Calculated properties

Q: What does LAK on r2SCAN geometries give for an O atom (bonded to 2 In and 1 Ga at 1.83 to 2.24 Å) in InGaZnO$_4$ (amorphous, quench rate = 3 K/ps) (defect-free, quenched sample 1) (remark: such values missed their lab check; a learned potential made the glass)?
A: The oxygen-17 quadrupolar coupling C_Q is 4.61 MHz.